| crystal | space group | case | theory | remark | result |
|---|---|---|---|---|---|
| Pd2AuAl3 | P4/mmm, no. 123 | - | PBEsol | - | formation energy -0.72 eV per atom |
| palmierite-type Sr3V2O8 | - | - | PBEsol | without LO-TO splitting | highest zone-center phonon frequency 889 cm⁻¹ |
| Ba2PdSe | R-3m, no. 166 | - | MACE-MPA-0 (machine-learned potential) | - | elastic constant C44 18.06 GPa; Poisson's ratio (Hill average) 0.281; longitudinal speed of sound in a polycrystal 3.214 km/s; transverse speed of sound in a polycrystal 1.775 km/s; elastic Debye temperature 177.7 K |
| Cs2LiRhF6 | P-3m1, no. 164 | - | HSE06 | - | calculated smallest direct gap 4.768 eV |
| cubic HgF2 | - | - | PET-OMAD-S (machine-learned potential) | - | shear modulus (Hill average) 6.97 GPa; Young's modulus (Hill average) 20.46 GPa; elastic constant C11 143.8 GPa; elastic constant C12 85.25 GPa; elastic constant C44 1.00 GPa; Poisson's ratio (Hill average) 0.468 |
| Ba4Mg2BiAsSb2 | Pm, no. 6 | - | PBEsol | - | lowest optical phonon at the zone centre (negative if imaginary) 43.87 cm⁻¹ |
| InCu | P63/mmc, no. 194 | - | LDA | - | density of states within about 0.2 eV of the Fermi level 0.441 states/eV per atom; mean Fermi velocity 10.30 10⁵ m/s |
| Ga4AlP2N2Sb | Imm2 | - | PBEsol | - | formation energy -0.27 eV per atom |
| AlSiTe | R-3m | - | r2SCANh | - | calculated smallest direct gap 2.057 eV |
| MnCoPtNi | Pmmm, no. 47 | - | HSE06 | - | bulk modulus 148 GPa |
| η-Ti3N2 | - | at a pressure of 4.5 GPa | PET-MAD-S 1.6 (machine-learned potential) | - | volume 11.0 Å³ per atom |
| SrInClBr2 | P21/m, no. 11 | (001)-plane biaxial strain: -2.4% | PBEsol | - | static dielectric constant 11.9 |